Simulation summary

Calculations on Ti3SSe3Te2 (space group P3m1) with HSE06+D3(BJ) yield a formation energy of -1.2 eV per atom. Calculations on InGa3NAs3 (space group Pm) with r²SCAN+D3(BJ) yield a formation energy of -0.3 eV per atom. With BEEF-vdW, we obtain for Ni3In2Sn (space group R32) a formation energy of -0.1 eV per atom. Calculations on TiCuSi2 (space group P4/nmm) with r²SCAN+SOC yield a formation energy of -0.4 eV per atom.